formula & system & method & result \\
\hline
Sb2S2Te & 2D form & rev-vdW-DF2 & computed smallest direct gap 1.242 eV \\
SrH2S2 & 2D form, bilayer, 180° twist, H on top of H & HSE06+D3 & computed smallest direct gap 4.790 eV; binding energy of the two layers 0.051 J/m² \\
SnHgSe2 & 2D form & rVV10 & computed smallest direct gap 0.342 eV \\
MgSnSi2O6 & 2D form & HSE06+D3 & computed smallest direct gap 4.844 eV \\
WSTe & 2D form & HSE06@PBE & computed smallest direct gap 2.054 eV \\
silicon(IV) sulfide (SiS2) & 2D form, 180°-twisted bilayer with S directly above non-interfacial S & PBEsol+D3(BJ) & computed smallest direct gap 1.850 eV \\
SnGeTe2 & sheet & HSE06 & computed smallest direct gap 1.429 eV \\
lutetium oxide bromide (LuOBr) & 2D form & vdW-DF-C09 & computed smallest direct gap 4.153 eV \\
InGaSe2 & 2D form, parallel bilayer, Se-on-Se stacking & HSE06+D3(BJ) & computed smallest direct gap 2.117 eV \\
LaFI2 & 2D form, two monolayers in the same orientation, iodine above lanthanum & r²SCAN+D3(BJ) & computed smallest direct gap 3.075 eV \\
silicon monophosphide (SiP) & 2D form, bilayer, 180° twist, P above a hollow site & HSE06+D3 & computed smallest direct gap 2.732 eV; binding energy of the two layers 0.210 J/m² \\
zinc tin trioxide (ZnSnO3) & 2D form, parallel bilayer, O-on-O stacking & HSE12s & computed smallest direct gap 0.153 eV \\
Sc2Se3 & sheet, two layers, parallel, Se over Se & N12-SX & computed smallest direct gap 2.814 eV \\
boron monoselenide (BSe) & 2D form, two monolayers in the same orientation, selenium above boron & LDA & computed smallest direct gap 2.875 eV \\
CaMgSbI & 2D form, two monolayers in the same orientation, iodine above calcium & HSE06+D3 & computed smallest direct gap 2.731 eV; binding energy of the two layers 0.124 J/m² \\
GaAlSeS & sheet, two layers, parallel, Se over S & HISS & computed smallest direct gap 3.304 eV \\
PbZnSeTe & sheet & HSE06+D3 & computed smallest direct gap 1.957 eV \\
gallium(II) selenide (GaSe) & 2D form, parallel-stacked bilayer with Se directly above non-interfacial Se & HSE06+D3 & computed smallest direct gap 2.321 eV; binding energy of the two layers 0.186 J/m² \\
CaTlSCl & 2D form, two monolayers in the same orientation, thallium above chlorine & HSE06 & computed smallest direct gap 1.911 eV \\
GeP & sheet, two layers, turned 180°, P over Ge & HISS & computed smallest direct gap 2.848 eV \\
SnZnS2 & 2D form & HSE06 & computed smallest direct gap 1.877 eV \\
SnAt2 & 2D form, parallel bilayer, At-on-At stacking & HSE06 & computed smallest direct gap 2.226 eV \\
Te2As2S & 2D form, bilayer, 180° twist, Te on top of S & HSE06+D3 & computed smallest direct gap 1.317 eV; binding energy of the two layers 0.251 J/m² \\
GaTeSiAs & 2D form, parallel bilayer, Te-on-Te stacking & HSE12 & computed smallest direct gap 1.710 eV \\